Calculated properties

reaction Ir(MeCp)(cod)* → Ir(cyclo[C(CH2)CHCHCHCH])(cod)* + H* on Ir(111) precovered with 5.0 O per nm², 1.61 nm² cell, cod: 1,5-cyclooctadiene | rev-vdW-DF2 (remark: this method missed its lab check on clean surfaces' barriers) | activation energy from the adsorbed reactant: 0.71 eV | ETS(covered) − ETS(clean), both relative to the gas phase: -0.10 eV
the reaction CH3CH(CH3)OH* → CH3CH(CH2)OH* + H* on Ru(0001) precovered with 2.9 CH2CHCH2 per nm², 1.02 nm² cell | r2SCAN+rVV10//rev-vdW-DF2 (remark: the same calculation in rev-vdW-DF2 missed its lab check on clean surfaces' barriers) | activation energy from the adsorbed reactant: 0.74 eV